| compound | symmetry | system | method | calculated largest gap near E_F [eV] | calculated electronic gap between occupied and empty levels [eV] |
|---|---|---|---|---|---|
| YScInN3 | Imm2, no. 44 | Y-site Ba, 1 of 5 replaced | PBEsol | 1.156 | 0.000 |